{"formula": "YNi2Zn", "sg": "Pmma", "xc": "r²SCAN", "length of lattice vector a [angstrom]": 4.917, "b [angstrom]": 3.930, "lattice parameter c [angstrom]": 6.582}